Calculated properties

monoclinic Ba2Ge3O8 (C2/m) / r2SCAN / net magnetization: 0.00 μB/atom
tetragonal VPd (P4/mmm) / PBEsol / cell volume per atom: 13.6 Å³ per atom